{"formula": "interstitial H near the interface of HfO2/SiO2 on Si(001)", "case": "2.0 Å into the amorphous HfO2 from interface 3, the second interface of SiO2 with HfO2, bonded to 1 O at charge +1, bonded to 2 Hf at charge -1, Fermi level at the VBM of Si, against H2 molecules", "xc": "hybrid DFT (HSE06)", "remark": "one site in one model; its depth differs with its charge; not checked against measurements", "formation energy for a defect charge of -1 [eV]": 0.78}
{"formula": "CH3O adsorbed on Rh(211) precovered with 1.7 acac per nm²", "case": "1.78 nm² cell, acac: acetylacetonate", "xc": "RPBE//rev-vdW-DF2", "remark": "the same calculation in rev-vdW-DF2 missed its lab check on clean surfaces", "formation energy relative to CH4(g), H2O(g) and H2(g) [eV]": 1.20}